DFT results

Compound	Space group	Case	Theory	Remark	EA [eV]
Li<sub>2</sub>Cu<sub>2</sub>TeO<sub>6</sub>(001)	No. 12	top layer half a layer of Li, then 2 O, pattern: 1 of 2 that end so, from the bulk band edges	r2SCAN	-	2.71
Ga2Al4O9	P-3c1	(0001) surface, ending in Al over 3 O and Al, from the bulk band edges	r2SCAN	-	1.21
monoclinic aluminum orthoniobate(010)	No. 12	top layer AlNbO<sub>4</sub>, then AlNbO<sub>4</sub>, from the bulk band edges	HSE06	-	4.66
barium cobalt vanadate(110)	No. 142	top layer half a layer of Ba<sub>2</sub>Co<sub>2</sub>, then 2 O, from the bulk band edges	HSE06	-	2.14
Ag<sub>2</sub>NiCr<sub>2</sub>S<sub>6</sub> (silver nickel chromium sulfide)	No. 12	(11-1)-oriented surface, top layer S, then AgCr, from the bulk band edges	HSE06	-	5.41
tellurium(IV) oxide(110)	No. 26	top layer O, then TeO, from the bulk band edges	HSE06	-	3.45
CaGa2O4	Pna21	(100) surface, ending in O (out of 3 O) over 2 O (out of 3 O) and CaO, from the bulk band edges	r2SCAN	-	3.16
Ba<sub>3</sub>SiS<sub>5</sub>(010)	No. 62	top layer Ba, then S, from the bulk band edges	HSE06	-	-0.03
double perovskite Sr<sub>2</sub>InIrO<sub>6</sub>(011)	-	top layer O, then Sr, from the bulk band edges	HSE06	-	3.93
MgZnO<sub>2</sub> (magnesium zinc oxide)	No. 166	(11-20)-oriented surface, top layer MgZnO<sub>2</sub>, then MgZnO<sub>2</sub>, from the bulk band edges	r2SCAN	-	2.22
DyMn<sub>2</sub>O<sub>5</sub> (dysprosium manganese oxide)	No. 55	(100)-oriented surface, top layer O, then O and Dy, from the bulk band edges	r2SCAN+U	4f levels left out	4.03
LaGaTiO<sub>5</sub> (lanthanum gallium titanium oxide)	No. 15	(110)-oriented surface, top layer O, then LaGaO, from the bulk band edges	HSE06	-	3.11